1. amorphous SiO₂ with 4.1 OH/nm², reaction O-H* + Ru(cymene)(chd) → O-Ru(cymene)(chd·H)* (Ru(cymene)(chd) = (1,3-cyclohexadiene)(p-cymene)ruthenium) at a full inhibitor layer of bis(dimethylamino)dimethylsilane (bound by SiMe2(NMe2)2 + H* → SiC4H12N* + C2H7N; 2.1 per nm²), less one molecule per cell,, A = 1.45 nm² per cell: r2SCAN+rVV10 (remark: not checked against measurements; one patch of a glass that a learned potential made; the reference layer relaxed to a lower form; the slab has a lower form) ETS − E(separated reactants) -0.07 eV, activation barrier from the adsorbed state 0.88 eV, change in transition-state energy due to the inhibitor (inhibited − uninhibited, most favorable site on each) 0.57 eV, ΔE, separated reactants → adsorbed products -0.28 eV